crystal & space group & system & method & remark & log₁₀ solubility of P (P/host atomic ratio) at 100 °C & log₁₀ solubility of P (P/host atomic ratio) at 400 °C & log₁₀ solubility of P (P/host atomic ratio) at 800 °C \\
\hline
palladium & #225 & P$_{\mathrm{i}}$ defect, p(PH$_3$) = p(H$_2$) = 1 bar, assuming no compound formation & DFT-r2SCAN & not checked against measurements; run without spin, though r2SCAN would give the crystal moments; beyond the dilute limit, so only a formal value & 18.3 & 10.4 & 6.8 \\